## CaZn6Ga6 [Immm]
DFT (r2SCAN) results
remark: metallic, and in good metals electrons carry most of the heat
K/G: 4.35
speed of longitudinal sound waves: 3.74 km/s
speed of sound (transverse waves): 1.57 km/s
average elastic wave velocity vm: 1.77 km/s
Debye characteristic temperature: 207 K
minimum phonon thermal conductivity: 0.58 W/(m·K)

## sodalite-type Sr4Al6O12Se
DFT (r2SCAN) results
K/G: 2.54
speed of longitudinal sound waves: 6.46 km/s
speed of sound (transverse waves): 3.28 km/s
average elastic wave velocity vm: 3.68 km/s
Debye characteristic temperature: 421 K
minimum phonon thermal conductivity: 1.1 W/(m·K)

## C14H24Cl12MnN8Nb6 [Fm-3m]
r2SCAN+rVV10 results
K/G: 3.14
speed of longitudinal sound waves: 4.26 km/s
speed of sound (transverse waves): 2.01 km/s
average elastic wave velocity vm: 2.27 km/s
Debye characteristic temperature: 280 K
minimum phonon thermal conductivity: 0.80 W/(m·K)

## TiSn(BO3)2 [R-3]
DFT (r2SCAN) results
K/G: 2.23
speed of longitudinal sound waves: 6.76 km/s
speed of sound (transverse waves): 3.58 km/s
average elastic wave velocity vm: 4.00 km/s
Debye characteristic temperature: 533 K
minimum phonon thermal conductivity: 1.6 W/(m·K)